PtGeS4 (space group P2/m, monoclinic) by r2SCAN+rVV10 shifted to the HSE06 gap => refractive index at 589 nm (at 18° from c) 3.51, refractive index at 589 nm (at 17° from a) 3.83, refractive index at 589 nm (along b) 3.90
SnDy3Na3Se8 (space group R-3m, rhombohedral) by r2SCAN+rVV10 shifted to the HSE06 gap => refractive index at 589 nm (across c) 2.85, refractive index at 589 nm (along c) 2.45
melilite-type MgEu2Si2O7 by r2SCAN shifted to the HSE06 gap => refractive index at 589 nm (across c) 1.80, refractive index at 589 nm (along c) 1.79
CaSr3Br8 (space group R-3m, rhombohedral) by r2SCAN+rVV10 shifted to the HSE06 gap => refractive index at 589 nm (across c) 1.79, refractive index at 589 nm (along c) 1.76
YbP2N4 (space group Cc) by r2SCAN shifted to the HSE06 gap + spin-orbit coupling => refractive index at 589 nm (along b) 2.34, refractive index at 589 nm (nearly perpendicular to the ab plane) 2.39, refractive index at 589 nm (at 7° from a) 2.47
Sn3Bi2Te6 (space group R-3m, rhombohedral) by r2SCAN+rVV10 shifted to the HSE06 gap => refractive index at 589 nm (across c) 4.24, refractive index at 589 nm (along c) 4.18
Al2HgSrBr8 (space group R-3, rhombohedral) by r2SCAN+rVV10 shifted to the HSE06 gap => refractive index at 589 nm (across c) 1.88, refractive index at 589 nm (along c) 1.90
C8H9CuN5O3S (space group P-1, triclinic) by r2SCAN+rVV10 shifted to the HSE06 gap => refractive index at 589 nm (at 30° from a) 1.72, refractive index at 589 nm (at 50° from b) 2.06, refractive index at 589 nm (at 42° from c) 2.52